Simulation summary

r2SCAN gives AuTaO4 (P2/c) an E$_{form}$ of -1.77 eV per atom.
r²SCAN+rVV10 gives NiScSe (P3) (remark: the magnetic order is undecided) a maximum local magnetic moment of 0.74 μB, a saturation magnetization of 0.10 T, a magnitude of the spin polarisation of the Fermi-level density of states of 30 % and an energy gain of the FM state over the most stable alternative spin configuration of 0.0 meV per magnetic atom.
r2SCAN gives Au$_2$Al$_3$Si$_5$ (P3) an E$_{form}$ of -0.15 eV per atom.
r2SCAN gives TiIn2C (I4/mmm) a volume of 18.7 Å³ per atom.
r²SCANh predicts that ZnAl$_2$S$_4$ (Pc) has a calculated band gap E$_g$ of 4.53 eV. Measurements on ZnAl2S4 (spinel, Fd-3m) find a band gap of 3.42 eV.
r²SCAN+U predicts that La$_{16}$Ti$_{11}$ReO$_{48}$ (R-3) has a K$_0$ of 165 GPa.
r²SCAN+rVV10 predicts that BaSr$_3$Ag$_4$Bi$_4$ (P-3m1) has a net magnetic moment μ of 0.00 Bohr magnetons per atom.
r²SCAN+U gives HgNi$_5$O$_6$ (R-3m) a volume of 10.2 Å³ per atom.
r2SCAN predicts that TiSnSi (P-3m1) has a volume of 19.7 Å³ per atom.
r2SCAN predicts that Cs$_2$LiMgInSn$_3$ (C2/m) has an E$_{form}$ of -0.30 eV per atom.
r2SCAN predicts that CaMo$_4$Au$_2$ (P4mm) has a volume of 19.0 Å³ per atom.
r2SCAN predicts that Fe$_2$Al$_2$Si$_3$ (C2/m) has a volume of 14.1 Å³ per atom.
r2SCAN gives Zr3MoN5 (Pmc21) an E$_{form}$ of -1.48 eV per atom.
r²SCAN+U predicts that cavoite (CaV$_3$O$_7$) (remark: the magnetic order is undecided) has a net magnetic moment μ of 0.00 Bohr magnetons per atom.
r²SCAN+rVV10 predicts that Nb$_2$Te (P4/nmm) has a shear modulus μ of 35 GPa and a modulus of elasticity of 91 GPa.
r2SCAN gives CaIn$_2$ (Fd-3m) a density of 5.58 g/cm3, a formation energy with respect to competing phases of 125 meV per atom, a cohesion energy of 2.76 eV per atom and a DOS(E$_F$) of 0.41 per eV per atom.
r2SCAN gives CuRuO$_3$ (Pmmm) a net magnetic moment μ of 0.00 Bohr magnetons per atom.
r2SCAN predicts that the (02-21) surface of Sr7Sc6ZrO18 (R-3) (remark: may be polar) has a surface formation energy of 1.17 J/m^2.
r2SCAN predicts that InZrTaN4 (P4122) has a density of 7.96 g/cm3 and a cohesion energy of 6.14 eV per atom.
rev-vdW-DF2 predicts that AgNb$_2$Br$_2$F$_{12}$ (P-1) has a calculated isolated monolayer bandgap of 0.20 eV.
GW (G₀W₀@r²SCAN) predicts that HgF$_2$ (Cmce) has a calculated band gap E$_g$ of 3.48 eV.
r2SCAN predicts that CaZn$_2$CoTe$_4$ (Pmn2$_1$) has a calculated band gap E$_g$ of 0.55 eV.
r2SCAN gives SrCaNd$_2$Co$_4$ (P3m1) a volume of 25.9 Å³ per atom.
r2SCAN gives the (301) facet of Ni$_6$Ga$_3$GeAs$_2$ (Pmn2$_1$) (nonmagnetic calculation) a surface formation energy of 1.28 J/m^2.